Calculated properties

crystal; symmetry; case; method; remark; O 1s binding energy shift with respect to the corresponding site in the pristine bulk [eV]; O 1s BE shift referenced to the mean over O sites in the pristine host [eV]
InGaZnO4; P2/m; substitutional Au on the Ga site, Ga and Zn ordered in rows, charge 0, atom: O with 2 Zn at 1.91 Å and 1 Ga at 1.92 Å, 2.5 Å from the defect; PBEsol ΔSCF on r2SCAN geometries; such values missed their lab check; -0.84; -0.74